[r2SCAN+rVV10] HfSeTe (space group P3m1), +2% equibiaxial strain in (0001): energy relative to the unstrained cell = 7.779 meV/atom, mean in-plane stress, positive in tension = 2.243 GPa
[MACE-MPA-0 (machine-learned potential)] Li2GeS3 (space group Cc): bulk modulus = 32 GPa
[PBEsol] Ba2PtO4 (space group Cmmm): lowest optical phonon at the zone centre (negative if imaginary) = 64.07 cm⁻¹
[vdW-DF2] SrSnTeO6 (space group P312): mean electron effective mass = 0.41 m_e
[HISS] Pd5In (space group P-62m): density of states within about 0.2 eV of the Fermi level = 0.359 states/eV per atom
[LDA] ThNBr (space group P4/nmm), -0.5% equibiaxial strain in (001) (remark: doubtful: it relaxed to a cell whose proportions differ from the given one's by over 8%): volume = 20 Å³/atom
[HISS] Cd6Zn2SSe7 (space group P3m1): calculated band gap = 2.1 eV
[HSE06] RbMgTlF4 (space group I4mm): calculated band gap = 5.4 eV